First-principles data

When MgCuNiIn in F-43m is calculated with DFT-PBEsol, the theoretical Eg is 0.00 eV.